First-principles data

Q: What does HSE12 give for FeNi7B4 (space group #35) (+4.5% shear strain between [001] and [010])?
A: The density of states within about 0.4 eV of the Fermi level is 0.202 states/eV per atom, the spin polarisation near the Fermi level is -11.94 % and the largest spin moment on one atom is 3.132 μB.

Task: estimate the GGA-PBEsol result for V4MoSi3 (space group #140) (on the lattice of Nb4MoSi3).
Answer: density of states within about 0.4 eV of the Fermi level 0.903 states/eV per atom

Q: What does r2SCAN+rVV10+SOC give for Sr2YScCu4Zn4 (space group #12)?
A: The density of states within about 0.4 eV of the Fermi level is 0.707 states/eV per atom.

Task: estimate the r2SCAN meta-GGA result for Nb8CuNi3Pt12 (space group #166).
Answer: density of states within about 0.4 eV of the Fermi level 1.019 states/eV per atom

Q: What does r2SCAN meta-GGA give for Y4AsSb2Se (space group Imma) (Imma order with 46% unlike pairs)?
A: The density of states within about 0.4 eV of the Fermi level is 0.254 states/eV per atom and the energy relative to the P2/m order is -0.130 meV/atom.

Q: What does MVS give for Cu4In3Bi (space group #15)?
A: The density of states within about 0.4 eV of the Fermi level is 0.330 states/eV per atom.

Q: What does r2SCAN meta-GGA give for Li3Au8 (space group #12)?
A: The density of states within about 0.4 eV of the Fermi level is 0.245 states/eV per atom.

Task: estimate the r2SCAN meta-GGA result for Ge2Si11C (space group #44) (at 3 GPa).
Answer: density of states within about 0.4 eV of the Fermi level 0.042 states/eV per atom

Q: What does r2SCAN meta-GGA give for Ru2Co3Si10 (space group #166) (at 10 GPa)?
A: The density of states within about 0.4 eV of the Fermi level is 0.345 states/eV per atom.

Q: What does r2SCAN+rVV10+SOC give for HfZrTi6Mn4 (space group #139) (at 10 GPa) (remark: doubtful: the average over energy may be far from the value at the Fermi level itself, and can even change the other way)?
A: The density of states within about 0.4 eV of the Fermi level is 1.056 states/eV per atom.

Q: What does HSE06 hybrid DFT give for Nb3Mo13 (space group #38)?
A: The density of states within about 0.4 eV of the Fermi level is 0.442 states/eV per atom.

Q: What does WC give for Fe14AlGe (space group #65)?
A: The density of states within about 0.4 eV of the Fermi level is 1.014 states/eV per atom, the spin polarisation near the Fermi level is 9.31 % and the largest spin moment on one atom is 2.189 μB.

Task: estimate the rSCAN result for ZrVN2 (space group #156) (+1% biaxial strain in the (0001) plane).
Answer: density of states within about 0.4 eV of the Fermi level 0.589 states/eV per atom

Task: estimate the GGA-PBEsol result for Zr12Al5InN6 (space group P-62m).
Answer: density of states within about 0.4 eV of the Fermi level 0.380 states/eV per atom

Task: estimate the r2SCAN meta-GGA result for TiIrSi (space group Pnma) (+0.5% uniaxial strain along [001]).
Answer: density of states within about 0.4 eV of the Fermi level 0.612 states/eV per atom, energy relative to the unstrained cell 0.301 meV/atom and uniaxial stress, positive in tension 1.509 GPa

Q: What does r2SCAN meta-GGA give for CrNi2Al3 (space group #123) (remark: not the ground state)?
A: The density of states within about 0.4 eV of the Fermi level is 0.473 states/eV per atom and the largest spin moment on one atom is 2.743 μB.

Task: estimate the GGA-PBEsol result for Pu4CeCo3 (space group #140) (remark: doubtful).
Answer: density of states within about 0.4 eV of the Fermi level 2.950 states/eV per atom, spin polarisation near the Fermi level 62.87 % and largest spin moment on one atom 4.462 μB

Q: What does DFT-LDA give for Cu4Cd3GeBi4 (space group P-43m)?
A: The density of states within about 0.4 eV of the Fermi level is 0.324 states/eV per atom.

Task: estimate the optPBE-vdW result for Cd3Hg4S3Se4 (space group R3m) (on the lattice of Cd3Pb4S3Se4) (remark: doubtful: a control may not isolate what it is meant to, or may not be quite as described).
Answer: density of states within about 0.4 eV of the Fermi level 0.231 states/eV per atom

Task: estimate the LAK result for vanadium dioxide (space group #60).
Answer: density of states within about 0.4 eV of the Fermi level 0.269 states/eV per atom, spin polarisation near the Fermi level 99.99 % and largest spin moment on one atom 1.135 μB

Task: estimate the r2SCAN meta-GGA result for Sn3GeSi8 (space group #8).
Answer: density of states within about 0.4 eV of the Fermi level 0.092 states/eV per atom

Task: estimate the r2SCAN+D3(BJ) result for Zr2Pt2Se5Te3 (space group #156) (+2.4% biaxial strain in the (0001) plane, other dimensions held).
Answer: density of states within about 0.4 eV of the Fermi level 0.314 states/eV per atom, energy relative to the unstrained cell 13.56 meV/atom and mean in-plane stress, positive in tension 3.540 GPa

Q: What does GGA-PBEsol give for ScIn2SiTe2 (space group #15) (at 1 GPa)?
A: The density of states within about 0.4 eV of the Fermi level is 0.382 states/eV per atom.

Task: estimate the GGA-PBEsol result for Cu2GaFeO4 (space group #187).
Answer: density of states within about 0.4 eV of the Fermi level 0.367 states/eV per atom, spin polarisation near the Fermi level -91.14 % and largest spin moment on one atom 0.923 μB

Q: What does GGA-PBEsol give for MgYPd4SnPb (space group #12) (at 5 GPa)?
A: The density of states within about 0.4 eV of the Fermi level is 0.411 states/eV per atom.

Task: estimate the GGA-PBEsol result for magnesium manganite (space group #63).
Answer: density of states within about 0.4 eV of the Fermi level 0.304 states/eV per atom, spin polarisation near the Fermi level 27.45 % and largest spin moment on one atom 3.354 μB

Q: What does MVS give for Ta2CrPd9 (space group #123)?
A: The density of states within about 0.4 eV of the Fermi level is 0.443 states/eV per atom, the spin polarisation near the Fermi level is 46.45 % and the largest spin moment on one atom is 3.881 μB.

Q: What does PBEsol+D3(BJ) give for InB7P6As2 (space group #156)?
A: The density of states within about 0.4 eV of the Fermi level is 0.113 states/eV per atom.

Task: estimate the BEEF-vdW result for Sc3Hf3MnTeSe (space group #174) (spins alternating (10-10) planes).
Answer: density of states within about 0.4 eV of the Fermi level 0.864 states/eV per atom and largest spin moment on one atom 0.000 μB

Task: estimate the r2SCAN meta-GGA result for Sn6S5 (space group #12) (-0.8% uniaxial strain along [001]).
Answer: density of states within about 0.4 eV of the Fermi level 0.260 states/eV per atom, energy relative to the unstrained cell 0.135 meV/atom and uniaxial stress, positive in tension -0.249 GPa

Task: estimate the GGA-PBEsol result for W3ReO12 (space group I4mm).
Answer: density of states within about 0.4 eV of the Fermi level 0.140 states/eV per atom

Task: estimate the r2SCAN meta-GGA result for Ge5Si5C4 (space group #160) (at 6 GPa).
Answer: density of states within about 0.4 eV of the Fermi level 0.170 states/eV per atom